Computed values

LDA on r2SCAN+rVV10 geometries predicts that a short-circuited TiN(111)/HfO2(001)/TiN(111) capacitor with a polar Pca2_1 film and N-terminated electrodes (single-domain slab with 8 cation planes, rock-salt-structured TiN strained to match it, abrupt contacts, P = 0 for cubic fluorite) (remark: the same calculation in r2SCAN+rVV10 missed its lab check; an electrode reconstructed; includes any change in the interface's bonding) has a change in electron Schottky barrier height on polarization reversal (P away from minus toward the electrode) of -1.76 eV.